Crystal & System & Functional & Remark & Result \\
\hline
aminated (001) surface of monoclinic HfO2 with bridging NH2 and OH densities of 3.8 and 3.8 nm⁻², respectively & reaction HfCl4 → HfCl3* + Cl*, surface cell area 1.06 nm² & ωB97M-V//r²SCAN+rVV10 & not checked against measurements; the slab has a lower form & adsorbed-product state energy with respect to the isolated reactants -1.98 eV \\
bare TiN(100) & reaction C2H6ClSi* → CH3* + CH3ClSi* at a full inhibitor layer of dichlorodimethylsilane (bound by SiMe2Cl2 → SiC2H6Cl* + Cl*; 1.7 per nm²), 1.78 nm² cell & transition-state theory on rev-vdW-DF2//r²SCAN+rVV10 & r2SCAN+rVV10 missed its lab check on layers' densities and losses; with estimated vibrations & Arrhenius Ea,fwd at 250 °C 1.71 eV; log10 of the forward rate constant in s⁻¹ at 250 °C -3.3; log10 of the gross forward rate per site in s⁻¹ at 250 °C, not corrected for the reverse reaction -3.3 \\